First-principles data

We ran DD-RSH-CAM on Co_Al in 2H-aluminum nitride and found that its distance between Co and its nearest neighbor N in the +1 charge state is 1.88 angstrom, its Δr(Co) from the lattice site, q = +1 is 0.13 angstrom, its distance between Co and its nearest neighbor N in the 0 charge state is 1.93 angstrom, its Δr(Co) from the lattice site, q = 0 is 0.02 angstrom, its distance between Co and its nearest neighbor N in the -1 charge state is 2.03 angstrom and its Δr(Co) from the lattice site, q = -1 is 0.01 angstrom.